Computed values

compound, symmetry, system, theory, remark, result
BeZn₃Te₄, P4̄3m, "+3% biaxial strain in (001), no Poisson relaxation", BLYP+D3(BJ)-ATM, -, computed electronic band gap 1.41 eV
caesium tin bromide, R3̄c, -, DFT-HSE06, -, V/N 39.9 Å^3/atom
MgZrCo, Cmcm, -, DFT-HSE06, without LO-TO splitting, maximum zone-center phonon frequency (no LO-TO splitting) 280 cm⁻¹
AgCaScF₆, P3, -, PET-MAD-S 1.6 (machine-learned potential), -, formation enthalpy -3.56 eV/atom